Calculated properties

formula & space group & case & theory & computed Eg^dir [eV] & lab value \\
\hline
rutile GeO2 & P42/mnm & +1% biaxial strain in the (001) plane & DFT (PBEsol) & 1.350 & unstrained GeO2 (rutile, P42/mnm): band gap = 4.68 eV \\